DFT results

compound	space group	case	theory	remark	result
H–Si(100)(2×1) with one Si–H bond per dimer atom	-	C atom (in C4H9O; bonded to 3 H and C) of reacted butanal (turned into C4H9O (with H from the slab, on Si)), coverage 0.85 × 10¹⁴ cm⁻²	r2SCAN on r2SCAN+rVV10 geometries	other products may be lower	Bader effective charge of carbon in the ground state 0.04 e; Bader charge of C with the core hole (hole charge included) -1.10 e; gain in QTAIM electron population of the adsorbate due to the core hole (exaggerates the charge transfer) 0.08
single gas-phase pair of neutral Ga and In atoms	-	state: lowest found, energy reference: free atoms	scalar-relativistic MP2	not checked against measurements	pair potential V(r) at r = 0.8 Å 438.5 eV; pair potential V(r) at r = 0.9 Å 277.2 eV; pair potential V(r) at r = 1 Å 172.5 eV; pair potential V(r) at r = 1.1 Å 107.0 eV; pair potential V(r) at r = 1.2 Å 67.08 eV; pair potential V(r) at r = 1.3 Å 42.59 eV
exchange reaction WCl5(g) + Si2H6(g) → WHCl4(g) + SiH3SiH2Cl(g)	-	-	PBE0-D3(BJ)//ωB97X-D3(BJ)	not checked against measurements; strong spin-orbit coupling is left out	enthalpic barrier at 298 K from infinitely separated reactants along the doublet reaction path 45.4 kJ/mol
Ti-substituted HfO2 (monoclinic, P21/c) with a Ti cation fraction of 6.25%	-	on a (001) polar-phase template at -1% epitaxial strain, in its own energetically favored orientation, one Hf30Ti2O64 quasirandom configuration	r2SCAN+rVV10	-	average Born effective charge of Ti 5.10 e; average Born effective charge of Hf 5.17 e; average Born effective charge of O -2.58 e
HF on GaN(0001), top Ga atoms three-quarters OH-terminated and one-quarter H2O-terminated	-	0.95 intact molecules per nm²	r2SCAN+rVV10	the slab has an unscreened polarization field; the surface is metastable, as it has a lower form	E_def,surf 0.38 eV; adsorbate strain energy (distortion/interaction analysis) 0.54 eV; interaction energy between the deformed adsorbate and the deformed surface -1.88 eV; nonlocal dispersion contribution to the adsorption energy -0.09 eV; change in zero-point energy upon adsorption 0.04 eV; highest normal-mode wavenumber of the adsorbate in the harmonic approximation 1561 cm^-1
m-HfO2	-	C-for-O substitution (CO), O site in a shell of 3 Hf, mean radius 2.08 Å, charge states +3 and +2 with net moments of 1 μB and 0 μB respectively	DD-r2SCAN	it has rearranged away from the named sites; one charge is never the lowest (negative U); the spin is unsure; such barriers missed their lab check, and real ones can be far lower	classical electron capture barrier at charge +3 from the configuration coordinate diagram 1.10 eV; Marcus barrier for conduction-band electron capture by the +3 charge state 0.74 eV
W(CH3)3(CH)* → W(CH3)3* + CH* on W(110)	-	-	r2SCAN+rVV10//rev-vdW-DF2	this method puts whole depositions too far uphill	energy of reaction with all species adsorbed separately -0.32 eV
amorphous Ga2O3	-	Ga atom (bonded to 4 O; 3.96 Å from the defect) at an O vacancy (charge 0; the missing O was bonded to 3 Ga; nearest metals Ga at 1.3 Å, Ga at 1.7 Å, Ga at 2.4 Å, Ga at 3.3 Å and Ga at 3.7 Å)	DFT-r2SCAN	not checked against measurements; a learned potential made the glass; with the core hole its sign may differ	initial-state chemical shift of the Ga 1s binding energy from its mean in the defect-free film 0.20 eV; initial-state contribution to the Ga 1s binding energy shift, referenced to the same atom with no defect present -0.01 eV
the reaction SiN(CH3)2* + H* → HN(CH3)2* + Si* on Si-terminated Mo5Si3(110)	-	-	rev-vdW-DF2	not checked against measurements	energy of reaction with all species adsorbed separately 0.83 eV
a-Ga-Zn-O (cation ratio Ga:Zn = 2:1)	-	Ga atom (bonded to 4 O at 1.82 to 1.85 Å), sample 2, generated by quenching, no defect introduced	DFT-r2SCAN	such values missed their lab check; a learned potential made the glass	⁷¹Ga C_Q 17.5 MHz; quadrupolar asymmetry parameter η_Q 0.51
2×1-reconstructed Si0.5Ge0.5(100) surface, one H per dimer atom, after 6.5 H per square nanometre are replaced by Br	-	reaction H(surface) + HBr(g) → Br(surface) + H2(g), surface area of 1.23 nm² per cell	HSE06//r2SCAN+rVV10	r2SCAN+rVV10 missed its lab check on metals; one random arrangement of the alloy	coverage-averaged reaction energy, 0 → this coverage -0.59 eV; average ΔE of reaction over the coverage range from 4.9 per nm² to the present coverage -0.44 eV
alpha-cristobalite SiO2 (101) surface carrying 4.9 × 10¹⁴ single silanols/cm²	-	band of the Si-O stretch of O bonded to Hf and Si (mixed with the Hf-O stretch of O bonded to Hf and Si; one mode per cell) at the reacting site before the step O-HfCl3* + H2S → O-HfCl2(SH)* + HCl (earlier: HfCl4 binds at O-H and loses Cl as HCl), in-plane cell area of 1.6 nm²	rev-vdW-DF2	not checked against measurements	I_IR per cell (E ⊥ surface) 330 km/mol
gas-phase dissociation ZnCl(NEtMe) → ZnCl + NEtMe	-	-	B2GP-PLYP-D3(BJ)//ωB97X-D3(BJ)	not checked against measurements	0 K bond dissociation energy 2.91 eV
γ-CuBe	-	r²SCAN geometry	LAK	-	specific Sharvin conductance, (001) plane 1.14 ×10¹⁵ S/m²; specific Sharvin conductance, (110) plane 1.16 ×10¹⁵ S/m²; specific Sharvin conductance, (111) plane 1.22 ×10¹⁵ S/m²
Si2CN4	Aea2	Cl on N's site, on the 8b site with 1 C neighbours at a mean 1.21 Å	r2SCAN with HSE06 band edges	a further charge may be stable	most positive thermodynamically stable charge state 2 e; minimum stable charge state 0.00 e
Nb	Im-3m	interstitial Si	DFT-r2SCAN	-	partial charge on silicon from Bader analysis -1.11 e; atomic magnetic moment of silicon 0.0 Bohr magnetons; relaxation volume 21.0 Å3; shortest Si-Nb interatomic distance 2.32 Å